Computed values

compound  system  theory  remark  result
otherwise chlorine-terminated Si(001) 2x1 surface  reaction SbCl3(g) → SbCl2* + Cl* (dissociative adsorption) at the two atoms of one dimer (bare Si and bare Si), 2.36 nm² surface cell  HSE06-D3(BJ)//r2SCAN+rVV10 with a ωB97M-V cluster correction  not checked against measurements  adsorption energy before reaction (negative if bound) -0.54 eV; reaction energy (from the separated reactants to the product) -2.82 eV
otherwise H-covered Si(001)-2×1  reaction B2H6(g) → BH3* + BH3(g) (dissociative adsorption) at the two atoms of one dimer (bare Ge and bare Ge), 2.36 nm² cell  r2SCAN+rVV10  not checked against measurements  adsorption energy before reaction (negative if bound) -0.33 eV; reaction energy (from the separated reactants to the separated products) 0.49 eV
a-SiO₂ (1.4 free OH nm⁻²)  etch step (*O)3SiF + HF(g) → (*O)2SiF2 + *OH (HF breaking the Si-O back bond), reacting Si: initial d(Si-F) = 1.58 Å, d(Si-O) = 1.63, 1.63, 1.65 Å, 1.65 Å bond broken, 1.45 nm² supercell  HSE06-D3(BJ)//r2SCAN+rVV10  not checked against measurements; one patch of a glass that a learned potential made; one site of one small amorphous model; the surface is metastable, as it has a lower form  adsorption energy before reaction (negative if bound) -0.57 eV
clean c(4×4)α-reconstructed GaAs(001) surface  reaction Al(CH3)3(g) → Al(CH3)2* + CH3* (dissociative adsorption; Al(CH3)2 goes to the As atom and CH3 to the Ga atom) at the two atoms of one dimer (bare Ga and bare As), at the center dimer of a dimer block, 1.28 nm² supercell  RPBE//r2SCAN+rVV10  not checked against measurements  adsorption energy before reaction (negative if bound) 0.05 eV; reaction energy (from the separated reactants to the product) -0.25 eV
AlN(10-10) with adsorbed NH₂ (one per top Al) and H (one per top N)  reaction N-H* + ZrCp(NMe2)3 → N-Zr(C5H5)(NMe2)2* + HNMe2 (first ligand exchange), 0.93 nm² surface cell  RPBE//r2SCAN+rVV10  not checked against measurements  adsorption energy before reaction (negative if bound) 0.56 eV; reaction energy (from the separated reactants to the separated products) 0.80 eV; reaction energy (from the separated reactants to the separated products, at the best site found) 0.90 eV; reaction energy (from the separated reactants to the adsorbed products, before desorption) 2.39 eV
H/GaN(0001)  reaction NH3(g) + H* → NH2* + H2(g) (exchange with a surface group; the molecule's H atom bonds to the surface group's H atom, and the rest of the molecule stays on the surface) at a surface Ga atom, 0.75 ML H coverage, 1.05 nm² surface cell  r2SCAN+rVV10  not checked against measurements  adsorption energy before reaction (negative if bound) -2.00 eV; reaction energy (from the separated reactants to the separated products) -0.45 eV; reaction energy (from the separated reactants to the adsorbed products, before desorption) -0.67 eV; desorption energy of the gaseous product 0.22 eV
hydrogen-terminated 4H-SiC(0001) surface  reaction H(g) + H* → H2(g) (abstraction by a radical) at a surface Si atom, 0.98 nm² surface cell  ωB97M-V//r2SCAN+rVV10  not checked against measurements  adsorption energy before reaction (negative if bound) 0.06 eV; reaction energy (from the separated reactants to the separated products) -0.53 eV; reaction energy (from the separated reactants to the adsorbed products, before desorption) -0.57 eV; desorption energy of the gaseous product 0.04 eV
hydroxylated monoclinic HfO2(-111), with 2.3 terminal OH and 2.3 bridging OH per nm²  reaction O-H* + Hf(NEt2)4 → O-Hf(NEt2)3* + HNEt2 (first ligand exchange), 1.31 nm² cell  RPBE//r2SCAN+rVV10  not checked against measurements  adsorption energy before reaction (negative if bound) 1.28 eV; reaction energy (from the separated reactants to the separated products) -0.01 eV; reaction energy (from the separated reactants to the separated products, at the best site found) 0.10 eV; reaction energy (from the separated reactants to the adsorbed products, before desorption) 0.90 eV
otherwise H-covered Ge(001)-2×1  reaction SiH2Cl2(g) → SiHCl2* + H* (dissociative adsorption) at the two atoms of one dimer (bare Ge and bare Ge), 2.56 nm² cell  RPBE//r2SCAN+rVV10  not checked against measurements  adsorption energy before reaction (negative if bound) 0.22 eV; reaction energy (from the separated reactants to the product) -0.87 eV
Si(001)-(2×1):H with one Ga atom in the nearest like top-layer position not directly bonded to the reaction site, which is itself not part of the H coverage  reaction Si2H6(g) → SiH3* + SiH3* (dissociative adsorption) at the two atoms of one dimer (bare Si and bare Si), no H on Ga, 2.36 nm² surface cell  r2SCAN+rVV10  not checked against measurements  adsorption energy before reaction (negative if bound) -0.57 eV; reaction energy (from the separated reactants to the product) -2.70 eV
fluorinated anatase TiO2(101), with 5.2 terminal F and 5.2 bridging F per nm²  etch step *TiF2 + HF(g) → *TiF2-F + H (on 1 F) (HF splitting its H-F bond), 1.16 nm² surface cell  HSE06-D3(BJ)//r2SCAN+rVV10  not checked against measurements  adsorption energy before reaction (negative if bound) -0.20 eV; energy of the same dissociation (from the separated reactants to its lowest product found, which may be bonded otherwise than in the equation) 0.70 eV
clean Si(001)-2×1 having a lone arsenic atom in the subsurface position just under the site  reaction PH3(g) → PH2* + H* (dissociative adsorption) at the two atoms of one dimer (bare Si and bare Si), 2.36 nm² surface cell  rev-vdW-DF2//r2SCAN+rVV10  not checked against measurements  adsorption energy before reaction (negative if bound) -1.10 eV; reaction energy (from the separated reactants to the product) -1.97 eV